rev-vdW-DF2 run on Ru(tmm)(CO)3 adsorbed on Ru(0001) precovered with 7.5 H per nm², 1.59 nm² cell, tmm: trimethylenemethane (remark: an adsorbed state may be short-lived) finished: net Bader charge on the adsorbate = -0.74 e, work function change on adsorption = -0.31 eV, highest harmonic wavenumber of the adsorbate = 3115 cm-1